Simulation summary

Compound & Space group & Case & Method & Remark & Result \\
\hline
alpha-quartz SiO2 & - & B_i, total magnetic moment 0 μB for q = +1 and 1 μB for q = 0, metastable configuration at q = 0 & HISS & one charge is never the lowest (negative U); such values missed their lab check & relaxation energy (charge +1, from the geometry of charge 0) 1.86 eV; Huang Rhys factor (charge +1, from the geometry of charge 0) 72; effective phonon energy (charge +1, along the +1/0 configuration coordinate) 22 meV; effective phonon energy (charge 0, along the +1/0 configuration coordinate) 22 meV; emission width at 0 K (hole capture at charge 0) 0.62 eV \\
diamond cubic Si & Fd-3m & Au on Si's site next to interstitial Si, net spin 0 μB at charge +1 and 1 μB at charge 0 & HSE06 & it has rearranged away from the named sites; one charge is never the lowest (negative U); from an extrapolated curve; such values missed their lab check & relaxation energy (charge 0, from the geometry of charge +1) 0.18 eV \\
θ-Al2O3 & - & V_O, O site surrounded by 3 Al atoms averaging 1.79 Å away, m_tot(q = 0) = 0 μB, m_tot(q = -1) = 1 μB & HSE06 & such values missed their lab check & relaxation energy (charge 0, from the geometry of charge -1) 1.25 eV; Huang Rhys factor (charge 0, from the geometry of charge -1) 19; effective phonon energy (charge 0, along the 0/-1 configuration coordinate) 58 meV; effective phonon energy (charge -1, along the 0/-1 configuration coordinate) 58 meV; emission width at 0 K (hole capture at charge -1) 0.70 eV \\
baddeleyite (ZrO2) & - & C_i, total magnetic moment 0 μB for q = +4 and 1 μB for q = +3, metastable configuration at q = +3 & DD-r2SCAN & one charge is never the lowest (negative U); such values missed their lab check & relaxation energy (charge +4, from the geometry of charge +3) 2.18 eV; Huang Rhys factor (charge +4, from the geometry of charge +3) 39; effective phonon energy (charge +4, along the +4/+3 configuration coordinate) 53 meV; relaxation energy (charge +3, from the geometry of charge +4) 1.62 eV; Huang Rhys factor (charge +3, from the geometry of charge +4) 28; effective phonon energy (charge +3, along the +4/+3 configuration coordinate) 55 meV \\
wurtzite AlN & P63mc & Ge on Al's site next to a vacancy of N, net spin 0 μB at charge -2 and 1 μB at charge -3 & DD-r2SCAN & such values missed their lab check & relaxation energy (charge -2, from the geometry of charge -3) 0.83 eV; Huang Rhys factor (charge -2, from the geometry of charge -3) 23; effective phonon energy (charge -2, along the -2/-3 configuration coordinate) 30 meV; relaxation energy (charge -3, from the geometry of charge -2) 1.06 eV; Huang Rhys factor (charge -3, from the geometry of charge -2) 29; effective phonon energy (charge -3, along the -2/-3 configuration coordinate) 32 meV \\
HfZrO4 & Pc & Si on Hf's site next to a vacancy of O, on the O site with 2 Hf + 1 Zr neighbours at a mean 2.11 Å, net spin 1 μB at charge +1 and 0 μB at charge 0, in a metastable form at charge +1 & HISS & it has rearranged away from the named sites; one charge is never the lowest (negative U); such values missed their lab check & relaxation energy (charge +1, from the geometry of charge 0) 1.55 eV; Huang Rhys factor (charge +1, from the geometry of charge 0) 47; effective phonon energy (charge +1, along the +1/0 configuration coordinate) 29 meV; relaxation energy (charge 0, from the geometry of charge +1) 1.62 eV; Huang Rhys factor (charge 0, from the geometry of charge +1) 43; effective phonon energy (charge 0, along the +1/0 configuration coordinate) 34 meV \\
monoclinic HfO2 & P21/c & C on O's site next to La on Hf's site, on the O site with 3 Hf neighbours at a mean 2.08 Å, net spin 1 μB at charge +2 and 2 μB at charge +1, in a metastable form at charge +1 & HSE06 & it has rearranged away from the named sites; one charge is never the lowest (negative U); such values missed their lab check & relaxation energy (charge +2, from the geometry of charge +1) 1.06 eV; Huang Rhys factor (charge +2, from the geometry of charge +1) 31; effective phonon energy (charge +2, along the +2/+1 configuration coordinate) 28 meV; relaxation energy (charge +1, from the geometry of charge +2) 1.05 eV; Huang Rhys factor (charge +1, from the geometry of charge +2) 30; effective phonon energy (charge +1, along the +2/+1 configuration coordinate) 29 meV \\
cubic Y2O3 & - & Sc_Y, Y site surrounded by 6 O atoms averaging 2.28 Å away, m_tot(q = +1) = 1 μB, m_tot(q = 0) = 0 μB & HSE06 & from an extrapolated curve; such values missed their lab check & relaxation energy (charge +1, from the geometry of charge 0) 1.00 eV; Huang Rhys factor (charge +1, from the geometry of charge 0) 28 \\